* Ta5MoN6 [P-62m]: optB88-vdW (remark: doubtful: it includes the strain energy of another functional's geometry) formation enthalpy -1.20 eV per atom
* ordered Ti2As0.5Sb0.5Bi [P2/m]: TM (remark: doubtful: it includes the strain energy of another functional's geometry) formation enthalpy -0.38 eV per atom
* RbTlS2 [P-6m2]: DFT-PBEsol formation enthalpy -0.60 eV per atom
* WAu6Sn [P4/mmm]: optB86b-vdW (remark: doubtful: it includes the strain energy of another functional's geometry) formation enthalpy 0.28 eV per atom
* Ga3AlNAs3 [Amm2]: PET-MAD-S 1.6 (machine-learned potential) formation enthalpy -0.29 eV per atom
* ScTiPtGa [P4mm]: DFT-PBEsol formation enthalpy -0.77 eV per atom
* Ag2Cu3Zn [P4/mmm]: DFT-HSE06 formation enthalpy 0.02 eV per atom
* RuIrO4 [Cmmm]: DFT-r2SCAN formation enthalpy -1.08 eV per atom
* BaCaMg2Au4Sn2 [C222]: SG4 formation enthalpy -0.59 eV per atom
* K2HfCl2Br4 [C2/m]: DFT-PBEsol formation enthalpy -1.84 eV per atom
* B2Al5As4Sb3 [R3m]: DFT (LDA) formation enthalpy -0.03 eV per atom
* CrAu3 [Pm-3m]: SCAN (remark: doubtful: it includes the strain energy of another functional's geometry) formation enthalpy -0.15 eV per atom
* rubidium hexachlorotellurate [I4/m]: DFT-r2SCAN formation enthalpy -1.49 eV per atom; vs measured: Rb2TeCl6 (Fm-3m): formation enthalpy = -1237 kJ/mol (single crystal, 298 K)
* B2 PtAl: optB88-vdW formation enthalpy -0.91 eV per atom; vs measured: PtAl (P213): formation enthalpy = -47.95 kcal/mol, or -1.04 eV/atom (298 K)
* Pb2CGe [I-42d]: DFT-PBEsol formation enthalpy 0.94 eV per atom
* ordered Mg0.5Cd0.5Se [P2_1/m]: DFT-PBEsol formation enthalpy -0.80 eV per atom